{"compound": "CdCsPrTe3", "space_group": "Cmcm", "method": "r2SCAN and r2SCAN+rVV10", "static dielectric constant": 12.0}
{"compound": "AsGaSZn", "space_group": "R3m", "method": "DFT-r2SCAN", "static dielectric constant": 11.0}